Calculated properties

lanthanum magnesium niobium nitride LaMg2NbN4 (space group Pmn21, #31), nitrogen-site vacancy, site 4b at 0.22 0.66 0.61 by r2SCAN with HSE06 band edges (remark: further charges may be stable) => acceptor ionization energy (0/−) 3.25 eV, acceptor level (0/−) below E_c 0.25 eV
As1 Cu1 Ge1 S1 (space group R3m, #160), aluminum atom occupying a germanium lattice site by HSE06 hybrid DFT => acceptor ionization energy (0/−) 0.07 eV, acceptor level (0/−) below E_c 0.32 eV